Calculations on the (210) twin boundary in m-HfO2 with r2SCAN (remark: a lower structure may exist) yield a d_min(Hf-Hf) of 3.12 Å, a Hf-O distance of closest approach of 1.94 Å and a d_min(O-O) of 2.41 Å.